DFT results

Within r2SCAN+rVV10, the reaction CoCp2 → C10H9Co* + H* (by C-H scission; CoCp2 = bis(cyclopentadienyl)cobalt) at a full inhibitor layer of (dimethylamino)trimethylsilane (bound by SiMe3(NMe2) → SiC5H14N* + ½ H2; 1.9 per nm²), less one molecule per cell, on pristine Ru(0001) (slab cell with a surface area of 1.57 nm²) (remark: an unconfirmed saddle) is found to have a Bader partial charge on the reacting Ru atom in the transition-state structure of 0.06 e, a Bader partial charge on the reacting C atom in the transition-state structure of -0.28 e and a Bader partial charge on the reacting H atom in the transition-state structure of -0.02 e.